Calculated properties

r2SCAN gives B32 LiCd(110) a surface energy of 0.75 J/m2.
G0W0 with spin-orbit coupling predicts that ordered Mg₀.₅Hg₀.₅Te [R3m, rhombohedral] has a calculated band gap of 0.96 eV.
r2SCAN gives Fe in an interstitial position (Feᵢ) in monoclinic gallium(III) selenide (remark: may include the filling of a band) a binding energy of one added Fe atom of -1.79 eV.
r2SCAN gives the (112) surface of Y2Zn7Al [P4mm] (remark: on the ZnAl side of (112), N next to Y, H to Y and Zn) a barrier to splitting gaseous NH3 in r2SCAN of 0.04 eV, a barrier to splitting adsorbed NH3 in r2SCAN of 1.21 eV and a transition-state energy for splitting NH3 in r2SCAN of 0.036 eV.
HSE06 predicts that AlTi₂O₅ [Cmcm, orthorhombic] has a calculated least direct gap of 1.62 eV, a density of 3.87 g/cm³ and an energy above competing phases of 27 meV/atom.
r2SCAN predicts that GaAlAsP [R3m, rhombohedral] has a bulk modulus of 81 GPa.
r2SCAN+rVV10 predicts that TlCa₂Cl₅ [Cmcm, orthorhombic] has a volume of 28.5 Å³/atom.
r2SCAN gives MgPt₅P [P4/mmm, tetragonal] a bulk modulus of 218 GPa.
DD-r2SCANH with spin-orbit coupling predicts that Sn₆SiO₈ [F4̄3m, cubic] has a calculated band gap of 2.64 eV.
LDA predicts that Er₃CuAl₃Si₂(112̄0) [P6̄2m, hexagonal] has a surface energy of 1.57 J/m2.
DD-r2SCANH with spin-orbit coupling gives ordered Sn₀.₅Ge₀.₅O₂ [P2₁/c, monoclinic] an excess of the least direct gap over the band gap by DD-r2SCANH of 0.00 eV.
r2SCAN gives CaWF₆ [R3̄, rhombohedral] (remark: the magnetic order is undecided) a largest atomic moment of 0.94 μB, a magnetisation of 0.17 T and a lead of parallel spins over the best other order of 0.0 meV per magnetic atom.
r2SCAN+rVV10 predicts that Hf₃SiO(041) [Cmcm, orthorhombic] has a surface energy of 2.33 J/m2.
r2SCAN predicts that Sc₃TeSe(101) [P2₁/m, monoclinic] has a surface energy of 0.73 J/m2.
derived from HSE06, and from the study of a defect (r2SCAN, against HSE06's band edges) predicts that a Fe-on-Sc substitution (Fe_Sc) in ScGaO₃ [P6₃cm, hexagonal] has a distance of Fe's acceptor level from the nearer band edge of 1.19 eV.
derived from HSE06, and from the study of a defect (r2SCAN, against HSE06's band edges, with one trapped carrier's self-interaction removed) gives a Na-on-Cd substitution (Na_Cd) in Cd₂SnSiP₄ [I4̄, tetragonal] a distance of the dopant's acceptor level from the nearer band edge of 0.20 eV.